Simulation summary

compound, system, functional, remark, result
bare Ru(0001), "reaction EtOH → OEt* + H* (by O-H scission; EtOH = ethanol), 1.01 nm² cell", RPBE//r2SCAN+rVV10, not checked against measurements, energy of the adsorbed products relative to the separated reactants -0.48 eV
the reaction MoCp(CO)2(NO)* → Mo(cyclo[CCHCHCHCH])(CO)2(NO)* + H* on Mo(321), -, rev-vdW-DF2, this method puts whole depositions too far uphill, "reaction energy relative to isolated adsorbed species, without coadsorbate interactions -0.55 eV"